Simulation summary

We ran PBEsol+DMFT at 600 K with U = 4.1 eV and a fixed double counting, paramagnetic on Ti15CrAl16 (P4/mmm) (u: 4.1, double counting: fixed, bands: pbesol, kelvin: 600) and found that its calculated paramagnetic-phase band gap from dynamical mean-field theory is 0.0 eV, its DFT+DMFT mass enhancement factor is 1.47, its coefficient of the T-linear electronic heat capacity per formula unit in DMFT is 102.4 mJ/(mol K²), its maximum persistent local moment μ_loc (one Cartesian component, paramagnetic DMFT) is 1.75 μ_B and its maximum DMFT instantaneous local moment √⟨m_z²⟩ is 2.64 μ_B.
When MnTa19Nb4S16 (Pm) (double counting: fixed, bands: pbesol, kelvin: 600) is calculated with PBEsol+DMFT at 600 K with a fixed double counting, paramagnetic, the calculated paramagnetic-phase band gap from dynamical mean-field theory is 0.0 eV, the maximum persistent local moment μ_loc (one Cartesian component, paramagnetic DMFT) is 1.97 μ_B and the maximum DMFT instantaneous local moment √⟨m_z²⟩ is 2.69 μ_B.